Computed values

[HISS] CuAu-I ordered InGaAs2 (space group P-4m2), Rh on Ga's site, net spin 1 μB at charge +1 and 2 μB at charge 0 (remark: the spin is unsure; this method missed its lab check): donor level (0/1+) above Ev = 0.18 eV, donor level (0/1+) below Ec = 0.76 eV